{"compound": "Sn substituting for one Zr atom at a depth of 1.1 Å in Si-terminated ZrSi2(021)", "system": "c shortest, b longest axis, Sn relaxes away from the substitutional position", "method": "r²SCAN+rVV10 on rescaled rev-vdW-DF2 geometries", "remark": "the same calculation in rev-vdW-DF2 missed its lab check on pure metals", "substitution energy E_sub (Sn from solid α-Sn, Zr to solid Zr) [eV]": 3.21}